First-principles data

At the r2SCAN-D4//PBE0-D3(BJ) level, the gas-phase reaction SiH4 + HF → SiH3F + H2 shows a ΔH(298 K) of reaction of -114.2 kJ mol⁻¹.
At the ωB97M-V//r2SCAN+rVV10 level, atomic O adsorbed on bare 4H-SiC(11-20) (0.93/nm² coverage) (remark: the same calculation in r2SCAN+rVV10 missed its lab check; a bond of the surface opens) shows an electronic adsorption energy ΔE<sub>ads</sub>, exothermic negative of -5.17 eV and an adsorption energy relative to ½ O<sub>2</sub> of -2.49 eV.
According to ωB97X-D3(BJ), the ligand-exchange pathway from AlH(CH<sub>3</sub>)<sub>2</sub> + BH<sub>3</sub> to AlH<sub>2</sub>(CH<sub>3</sub>) + BH<sub>2</sub>CH<sub>3</sub> in the gas phase has a ΔS<sub>rxn</sub> at 298 K and 1 bar of 12.2 J/(mol K) and a zero-point energy correction to the reaction enthalpy of 1.4 kJ mol⁻¹.
At the r2SCAN+rVV10 level, Hf(OtBu)4 adsorbed on TiN(111), with a full layer of O in the places of the next N, and H on one O in three (undissociated, 0.62 molecules/nm²) (remark: an idealized termination; at best metastable, as a reacted form is lower in r2SCAN+rVV10) shows a shortest Hf(adsorbate)-O(surface) bond length of 2.32 Å, a minimum H-bond length, surface O-H···O (H···acceptor distance) of 1.48 Å, a largest change in hafnium-oxygen bond length on adsorption of 0.104 Å, a largest change in carbon-oxygen bond length on adsorption of 0.049 Å and a largest change in carbon-hydrogen bond length on adsorption of -0.010 Å.